Calculated properties

compound & symmetry & system & theory & remark & result \\
\hline
AlGa$_2$InO$_6$ & No. 8 & ε$_{biax}$ = +0.5% in the (001) plane & DFT-PBEsol & - & strain energy E$_s$ 0.458 meV atom⁻¹; mean biaxial stress (tension positive) 1.535 GPa \\
Bi2Sb4Se3Te6 & - & sheet, +4% biaxial strain in its plane & DFT-PBE & - & strain energy E$_s$ 21.59 meV atom⁻¹; mean normal membrane stress (tension positive) 2.632 N/m \\
SiGe5N8 & Pm & -0.75% uniaxial strain along [001] & DFT-r2SCAN & - & strain energy E$_s$ 0.573 meV atom⁻¹; uniaxial stress σ (positive in tension) -1.772 GPa \\
AlInPSb & No. 160 & +1% uniaxial deformation along [11-20] & DFT-PBE & - & strain energy E$_s$ 0.653 meV atom⁻¹; uniaxial stress σ (positive in tension) 0.735 GPa \\
LuSbPNF$_2$ & No. 6 & ε$_{biax}$ = +2.4% in the (010) plane & PET-OMat-S (machine-learned potential) & - & strain energy E$_s$ 7.891 meV atom⁻¹; mean biaxial stress (tension positive) 2.716 GPa \\
zinc silicon nitride (ZnSiN$_2$) & No. 160 & ε$_{biax}$ = +1% in the (0001) plane & DFT-PBE & - & strain energy E$_s$ 2.446 meV atom⁻¹; mean biaxial stress (tension positive) 3.727 GPa \\
dhcp palladium & - & ε$_{biax}$ = +3% in the (0001) plane & PET-OMat-S (machine-learned potential) & - & strain energy E$_s$ 18.24 meV atom⁻¹; mean biaxial stress (tension positive) 5.829 GPa \\
Mg$_2$H$_2$GeO$_5$ & No. 44 & +3% [010]/[001] shear strain & MACE-MPA-0 (machine-learned potential) & - & strain energy E$_s$ 0.443 meV atom⁻¹; shear stress τ 0.372 GPa \\
LuCsC$_2$O$_6$ & No. 15 & +1% uniaxial deformation along [100] & PET-OMat-S (machine-learned potential) & - & strain energy E$_s$ 0.159 meV atom⁻¹; uniaxial stress σ (positive in tension) 0.330 GPa \\
ordered K0.5Rb0.5Au & Fm-3m & -2.4% (001) biaxial strain & MACE-MPA-0 (machine-learned potential) & - & strain energy E$_s$ 3.049 meV atom⁻¹; mean biaxial stress (tension positive) -0.607 GPa \\
antimony telluride (Sb$_2$Te$_3$) & No. 166 & ε$_{biax}$ = +1% in the (0001) plane & PBE+D3(BJ) & - & strain energy E$_s$ 1.336 meV atom⁻¹; mean biaxial stress (tension positive) 0.686 GPa \\
B$_5$AlN$_6$ & No. 146 & +2% uniaxial deformation along [0001] & DFT (LDA) & - & strain energy E$_s$ 5.491 meV atom⁻¹; uniaxial stress σ (positive in tension) 13.59 GPa \\
Zn$_2$Li$_2$PAs & No. 160 & ε$_{biax}$ = +3.6% in the (0001) plane & CHGNet 0.3.0 (machine-learned potential) & - & strain energy E$_s$ 8.506 meV atom⁻¹; mean biaxial stress (tension positive) 2.241 GPa \\
tungsten trioxide (WO$_3$) & No. 221 & -3% uniaxial deformation along [110] & DFT-r2SCAN & - & strain energy E$_s$ 9.756 meV atom⁻¹; uniaxial stress σ (positive in tension) -7.278 GPa \\
Al$_2$GaAs$_3$ & No. 156 & -0.8% uniaxial deformation along [1-100] & PET-OMAD-S+D3(BJ) (machine-learned potential) & - & strain energy E$_s$ 0.454 meV atom⁻¹; uniaxial stress σ (positive in tension) -0.801 GPa \\
h-boron nitride & - & +2.4% biaxial strain in (0001), no Poisson relaxation & rVV10 & - & strain energy E$_s$ 32.20 meV atom⁻¹; mean biaxial stress (tension positive) 22.39 GPa \\
Zr5Al2C3 & R-3m & -2.4% uniaxial strain along [0001], other dimensions held & PET-OMAD-S (machine-learned potential) & - & strain energy E$_s$ 6.011 meV atom⁻¹; uniaxial stress σ (positive in tension) -5.338 GPa \\
H$_2$SeO$_4$ & No. 19 & +1% uniaxial deformation along [010] & rev-vdW-DF2 & - & strain energy E$_s$ -0.002 meV atom⁻¹; uniaxial stress σ (positive in tension) 0.361 GPa \\
AlGaNAs & No. 156 & +3% uniaxial deformation along [1-100] & DFT-PBEsol & doubtful & strain energy E$_s$ 3.995 meV atom⁻¹ \\
WMoO6 & - & sheet, +1.6% biaxial strain in its plane & DFT-PBEsol & doubtful & strain energy E$_s$ 7.888 meV atom⁻¹ \\
TaWTi6C8 & P2/m & -2.25% uniaxial strain along [010], other dimensions held & GFN1-xTB (tight binding) & - & strain energy E$_s$ 7.662 meV atom⁻¹; uniaxial stress σ (positive in tension) -12.20 GPa \\
CrOBr & - & sheet, -1.5% biaxial strain in its plane & PET-OMat-S (machine-learned potential) & - & strain energy E$_s$ 5.154 meV atom⁻¹; mean normal membrane stress (tension positive) -2.585 N/m \\
B2 PdCu & No. 221 & ε$_{biax}$ = -1% in the (001) plane & SevenNet-0 (machine-learned potential) & - & strain energy E$_s$ -0.195 meV atom⁻¹; mean biaxial stress (tension positive) 0.242 GPa \\
Al$_5$Mo & No. 182 & uniaxial ε_[0001] = +2%, ε$_⊥$ = 0 & EAM (force field) & - & strain energy E$_s$ 2.078 meV atom⁻¹; uniaxial stress σ (positive in tension) 1.897 GPa \\